{"formula": "K2NaLiTeSe", "sg": "I212121", "xc": "DFT (PBEsol)", "energy of formation [eV/atom]": -1.06}
{"formula": "CsAgBr2", "sg": "No. 123", "xc": "HSE06 hybrid DFT", "theoretical band gap [eV]": 2.37}
{"formula": "fluorite-type PtIn2", "case": "under biaxial strain of -2.4% in the (111) plane", "xc": "r2SCAN meta-GGA", "lattice constant a [Å]": 6.367, "density [g/cm³]": 10.95, "mean distance to the nearest neighbour [Å]": 2.742, "shortest distance from Pt to its first shell of neighbours [Å]": 2.742, "longest distance from Pt to its first shell of neighbours [Å]": 2.803, "strain normal to the (111) plane [%]": 2.883, "experimental value": "unstrained PtIn2 (cubic, Fm-3m): a = 6.366 Å; unstrained PtIn2 (damiaoite, Fm-3m): density 10.94 g/cm³"}
{"formula": "Ir4Ni", "sg": "No. 166", "case": "biaxially strained by -3% in the (0001) plane, cell otherwise fixed", "xc": "DFT (PBEsol)", "density of states within about 0.2 eV of the Fermi level [states/eV per atom]": 1.096, "energy relative to the unstrained cell [meV/atom]": 74.83, "mean in-plane stress, positive in tension [GPa]": -32.50}
{"formula": "ThSi2-type YSi2", "sg": "No. 141", "case": "under biaxial strain of +0.5% in the (001) plane", "xc": "PET-OMat-S (machine-learned potential)", "remark": "without LO-TO splitting", "top optical phonon [cm-1]": 391}
{"formula": "LaY2InN", "sg": "No. 123", "xc": "r2SCAN meta-GGA", "bulk modulus [GPa]": 83}
{"formula": "TaRu5Si4", "sg": "No. 123", "case": "under biaxial strain of +0.75% in the (110) plane", "xc": "r2SCAN+SOC", "remark": "doubtful", "energy relative to the unstrained cell [meV/atom]": 1.836}
{"formula": "ordered AlP0.5As0.5", "sg": "No. 122", "xc": "DFT (PBEsol)", "hole mass (harmonic mean over directions) [m_e]": 0.287, "shear modulus (Hill average) [GPa]": 42.72, "Young's modulus (Hill average) [GPa]": 108.7, "elastic constant C11 [GPa]": 118.0, "elastic constant C12 [GPa]": 60.00}
{"formula": "CoPt2NiSi2", "sg": "No. 160", "xc": "HSE06 hybrid DFT", "elastic constant C33 [GPa]": 214.6, "elastic constant C44 [GPa]": 104.6, "Poisson's ratio (Hill average)": 0.341, "longitudinal speed of sound in a polycrystal [km/s]": 5.162, "transverse speed of sound in a polycrystal [km/s]": 2.535, "elastic Debye temperature [K]": 356.7}
{"formula": "ordered CuGa0.5Al0.5TeSe", "sg": "No. 5", "xc": "r2SCAN meta-GGA", "remark": "without LO-TO splitting", "top optical phonon [cm-1]": 329}
{"formula": "K2WO4", "sg": "No. 121", "xc": "HSE12", "theoretical smallest direct gap [eV]": 6.454, "shear modulus (Hill average) [GPa]": 4.40, "Young's modulus (Hill average) [GPa]": 12.24, "elastic constant C11 [GPa]": 28.25, "elastic constant C12 [GPa]": 16.46, "elastic constant C13 [GPa]": 15.49}
{"formula": "SrCa2Si", "sg": "P4/mmm", "xc": "HSE06 hybrid DFT", "mean Fermi velocity [10⁵ m/s]": 3.855, "shear modulus (Hill average) [GPa]": 15.78, "Young's modulus (Hill average) [GPa]": 38.57, "elastic constant C11 [GPa]": 54.48, "elastic constant C12 [GPa]": 0.24, "elastic constant C13 [GPa]": 15.07}